Computed values

Formula; System; Theory; Remark; Result
a-SiO2 with a surface OH coverage of 4.1 per nm²; reaction Ru(tmm)(CO)3 → Ru(tmm)(CO)2* + CO (Ru(tmm)(CO)3 = tricarbonyl(trimethylenemethane)ruthenium), A = 1.45 nm², P = 10 Pa; transition-state theory on optB88-vdW//r²SCAN+rVV10; "r2SCAN+rVV10 missed its lab check on sticking probabilities; one patch of a glass that a learned potential made; the adsorbed and transition states count from slightly different forms of the surface; the saddle may be that of another motion; the slab has a lower form; with estimated vibrations"; "log10 of the net rate per site in s⁻¹, ignoring competing reactions (150 °C) -10.4; log10 of the net rate per site in s⁻¹, ignoring competing reactions (250 °C) -8.8; log10 of the net rate per site in s⁻¹, ignoring competing reactions (350 °C) -7.6; log10 of the net rate per site in s⁻¹, ignoring competing reactions (450 °C) -6.8"
amorphous Si3N4 with surface densities of 4.3 NH2 and 4.3 NH per nm²; "reaction [C2H3O2]* + Mo(CO)6 → [C2H3O2]Mo(CO)5* + CO at a full inhibitor layer of acetic acid (bound by AcOH + NH2* → C2H3O2* + NH3; 4.3 per nm²), A = 1.16 nm², P = 10 Pa"; transition-state theory on ωB97M-V//r²SCAN+rVV10; "not checked against measurements; its edge-sharing tetrahedra may be unusually reactive; one patch of a glass that a learned potential made; the slab has a lower form; with estimated vibrations"; "log10 of the net rate per site in s⁻¹, ignoring competing reactions (150 °C) -9.1; log10 of the net rate per site in s⁻¹, ignoring competing reactions (250 °C) -7.4; log10 of the net rate per site in s⁻¹, ignoring competing reactions (350 °C) -6.3"
TiN(111), with a full layer of O in the places of the next N, and H on one O in three; reaction O-H* + HfCp2Me2 → O-Hf(C5H5)2Me* + CH4 (HfCp2Me2 = bis(cyclopentadienyl)dimethylhafnium), 0.93 nm² cell, gas at 10 Pa; transition-state theory on optB88-vdW//r²SCAN+rVV10; "r2SCAN+rVV10 missed its lab check on sticking probabilities; a higher saddle may lie on the way"; "log10 of the net rate per site in s⁻¹, ignoring competing reactions (150 °C) 2.4; log10 of the net rate per site in s⁻¹, ignoring competing reactions (250 °C) 1.7; log10 of the net rate per site in s⁻¹, ignoring competing reactions (350 °C) 1.2; log10 of the net rate per site in s⁻¹, ignoring competing reactions (450 °C) 0.9"
bare amorphous HfO2 substrate; reaction MoOCl4 → MoOCl3* + Cl*, A = 1.19 nm², P = 10 Pa; transition-state theory on r²SCAN+rVV10; "this method missed its lab check on sticking probabilities; an upper limit; no saddle was found; one patch of a glass that a learned potential made; other bonds change too; the adsorbed molecule has a nearly broken bond"; "log10 of the net rate per site in s⁻¹, ignoring competing reactions (150 °C) 4.2; log10 of the net rate per site in s⁻¹, ignoring competing reactions (250 °C) 4.2; log10 of the net rate per site in s⁻¹, ignoring competing reactions (350 °C) 4.1; log10 of the net rate per site in s⁻¹, ignoring competing reactions (450 °C) 4.1"
bare (110) face of tungsten; "reaction HfCp(NMe2)3 → Hf(C5H5)(NMe2)2* + NMe2* (HfCp(NMe2)3 = (cyclopentadienyl)tris(dimethylamido)hafnium) at a full inhibitor layer of trimethoxy(propyl)silane (bound by Si(nPr)(OMe)3 → SiC5H13O2* + CH2O* + ½ H2; 2.0 per nm²), A = 1.48 nm², P = 10 Pa"; transition-state theory on r²SCAN+rVV10; "not checked against measurements; from a constrained structure, not a true saddle; the final products' energy is unknown; the inhibitors move aside, over an unknown barrier; with estimated vibrations"; "log10 of the net rate per site in s⁻¹, ignoring competing reactions (150 °C) -44.9; log10 of the net rate per site in s⁻¹, ignoring competing reactions (250 °C) -37.6; log10 of the net rate per site in s⁻¹, ignoring competing reactions (350 °C) -32.7"
bare Mo(110); "reaction MoO2Cl2 → MoO2Cl* + Cl* at a full inhibitor layer of thiophene (bound by thiophene → C4H4S*; 2.6 per nm²), less one molecule per cell,, 1.54 nm² cell, gas at 10 Pa"; transition-state theory on rev-vdW-DF2//r²SCAN+rVV10; "not checked against measurements; the product can fall back, so it assumes a further step that takes 1 s; with estimated vibrations"; "log10 of the net rate per site in s⁻¹, ignoring competing reactions (250 °C) -4.5; log10 of the net rate per site in s⁻¹, ignoring competing reactions (400 °C) -3.5; log10 of the net rate per site in s⁻¹, ignoring competing reactions (550 °C) -2.9"
bare (0001) face of ruthenium; "reaction [C2H3N3]* + Ru(tmm)(CO)3 → [C2H3N3]Ru(tmm)(CO)2* + CO (Ru(tmm)(CO)3 = tricarbonyl(trimethylenemethane)ruthenium) at a full inhibitor layer of 1,2,4-triazole (bound by triazole → C2H3N3*; 3.8 per nm²), A = 1.57 nm², P = 10 Pa"; transition-state theory on rev-vdW-DF2//r²SCAN+rVV10; "not checked against measurements; from a constrained structure, not a true saddle; the separated products may be too high; with estimated vibrations"; "log10 of the net rate per site in s⁻¹, ignoring competing reactions (150 °C) -15.1; log10 of the net rate per site in s⁻¹, ignoring competing reactions (250 °C) -12.5; log10 of the net rate per site in s⁻¹, ignoring competing reactions (350 °C) -10.6"
a-Al2O3 with a surface OH coverage of 7.2 per nm²; "reaction C2H5O* + H2 → EtOH + H* at a full inhibitor layer of ethanol (bound by EtOH + OH* → C2H5O* + H2O; 5.4 per nm²), A = 1.11 nm², P = 10 Pa"; transition-state theory on rev-vdW-DF2//r²SCAN+rVV10; "r2SCAN+rVV10 missed its lab check on layers' densities and losses; one patch of a glass that a learned potential made; the loss may only thin the layer; the reference surface relaxed to a lower form; the slab has a lower form"; "log10 of the net rate per site in s⁻¹, ignoring competing reactions (150 °C) -16.0; log10 of the net rate per site in s⁻¹, ignoring competing reactions (250 °C) -11.7; log10 of the net rate per site in s⁻¹, ignoring competing reactions (350 °C) -9.2; log10 of the net rate per site in s⁻¹, ignoring competing reactions (450 °C) -7.6"